Simulation summary

r2SCAN run on Ni3Zn2Al in P-3m1 finished: cell volume per atom = 11.6 Å^3/atom